DFT results

Compound & System & Method & Remark & Substrate workfunction (WF) before SAM deposition [eV] \\
\hline
(111) face of bare silver & ordered monolayer of the thiol C12H26S (R-SH → RS* + ½ H2, R = dodecyl), 5.56 molecules per nm², 2 per cell & BEEF-vdW on rev-vdW-DF2 geometries & not checked against measurements & 4.65 \\